| Compound | Symmetry | Theory | Remark | K/μ | Compressional wave velocity [km/s] | Shear wave velocity [km/s] | Debye-averaged speed of sound [km/s] | Debye characteristic temperature [K] | κ_min [W/(m K)] |
|---|---|---|---|---|---|---|---|---|---|
| ordered CaSe0.25S0.75 | P2/c | r2SCAN | - | 1.43 | 6.24 | 3.76 | 4.15 | 430 | 0.92 |
| SrLiC3O3N3 | C2/c | r2SCAN | - | 2.13 | 5.88 | 3.16 | 3.53 | 473 | 1.4 |
| Fe2Mg | P6_3/mmc | r2SCAN | metallic, and in good metals electrons carry most of the heat | 1.72 | 5.73 | 3.28 | 3.64 | 445 | 1.2 |
| Ga2Au2Mg2Ca | R-3m | r2SCAN | metallic, and in good metals electrons carry most of the heat | 1.83 | 3.95 | 2.22 | 2.47 | 269 | 0.62 |
| Co8Si | I4/mmm | r2SCAN | metallic, and in good metals electrons carry most of the heat | 2.31 | 6.14 | 3.22 | 3.60 | 485 | 1.4 |
| Ti4La4BaO15 | P3c1 | r2SCAN | - | 2.02 | 6.40 | 3.50 | 3.90 | 498 | 1.4 |
| In4PdZr3 | P4/mmm | r2SCAN | metallic, and in good metals electrons carry most of the heat | 2.04 | 4.59 | 2.50 | 2.79 | 302 | 0.70 |
| YLaS3 | P2_1/m | r2SCAN | - | 2.08 | 5.31 | 2.87 | 3.21 | 331 | 0.74 |
| CuAg2YF8 | P-1 | r2SCAN | metallic, and in good metals electrons carry most of the heat | 3.25 | 4.48 | 2.09 | 2.36 | 295 | 0.85 |
| MoTeSe | R3m | r2SCAN+rVV10 | - | 1.50 | 3.43 | 2.04 | 2.26 | 236 | 0.52 |
| YPSe4 | P-1 | r2SCAN+rVV10 | - | 1.87 | 2.87 | 1.60 | 1.78 | 177 | 0.38 |
| Y4PTe2S | P2/m | r2SCAN+rVV10 | metallic, and in good metals electrons carry most of the heat | 1.59 | 5.13 | 3.00 | 3.33 | 338 | 0.72 |
| Ga2Mg2Ca2Sr | R-3m | r2SCAN | metallic, and in good metals electrons carry most of the heat | 1.27 | 4.60 | 2.86 | 3.15 | 307 | 0.62 |
| Sr2RhZn3 | Pmm2 | r2SCAN | metallic, and in good metals electrons carry most of the heat | 2.17 | 3.74 | 2.00 | 2.23 | 230 | 0.52 |
| ZnIrRhV | Pmm2 | r2SCAN | metallic, and in good metals electrons carry most of the heat | 2.62 | 5.29 | 2.66 | 2.98 | 373 | 1.0 |
| CrFe4Ir | F-43m | r2SCAN | metallic, and in good metals electrons carry most of the heat | 1.80 | 5.48 | 3.10 | 3.45 | 441 | 1.2 |
| Sc3Y4 | I4/mmm | r2SCAN | metallic, and in good metals electrons carry most of the heat | 1.72 | 4.48 | 2.56 | 2.85 | 273 | 0.56 |
| Zr2SrF10 | C2/c | r2SCAN | - | 2.15 | 4.15 | 2.23 | 2.48 | 301 | 0.79 |
| BaCo(SeO4)2 | R-3 | r2SCAN+U | - | 1.74 | 4.44 | 2.54 | 2.82 | 350 | 0.92 |
| UScS3 | Cmcm | r2SCAN | - | 1.80 | 4.97 | 2.81 | 3.13 | 336 | 0.77 |
| NaLi3(NH2)4 | I-4 | r2SCAN | - | 2.28 | 5.36 | 2.82 | 3.15 | 452 | 1.4 |
| V2Nb2GeSi | P4mm | r2SCAN | metallic, and in good metals electrons carry most of the heat | 2.68 | 6.30 | 3.14 | 3.53 | 426 | 1.2 |
| EuTl3 | Pm-3m | r2SCAN | metallic, and in good metals electrons carry most of the heat | 2.28 | 2.32 | 1.22 | 1.36 | 133 | 0.28 |
| RuCoCaB2 | I-4m2 | r2SCAN | metallic, and in good metals electrons carry most of the heat | 1.66 | 5.54 | 3.20 | 3.55 | 438 | 1.1 |
| C26H10F2N4S2 | P-1 | r2SCAN+rVV10 | - | 1.77 | 3.89 | 2.21 | 2.45 | 330 | 0.94 |
| Zn2IrSr2 | C2/m | r2SCAN | metallic, and in good metals electrons carry most of the heat | 2.16 | 3.27 | 1.75 | 1.95 | 198 | 0.43 |
| Sn3Sb | P4/mmm | r2SCAN+rVV10 | metallic, and in good metals electrons carry most of the heat | 2.47 | 3.58 | 1.83 | 2.05 | 201 | 0.43 |
| InPd3Mg2La3 | Amm2 | r2SCAN | metallic, and in good metals electrons carry most of the heat | 2.79 | 3.82 | 1.88 | 2.11 | 217 | 0.50 |
| Mn2SiF8 | C2/m | r2SCAN+U | - | 3.18 | 5.76 | 2.71 | 3.05 | 408 | 1.3 |
| HfCa7N6 | Ibam | r2SCAN | - | 1.93 | 6.19 | 3.43 | 3.82 | 441 | 1.1 |
| Ba2LaAl2P4 | C2/m | r2SCAN+rVV10 | metallic, and in good metals electrons carry most of the heat | 1.88 | 4.61 | 2.57 | 2.86 | 290 | 0.63 |
| Al2CuSr | Cmcm | r2SCAN | metallic, and in good metals electrons carry most of the heat | 1.36 | 5.17 | 3.15 | 3.48 | 371 | 0.82 |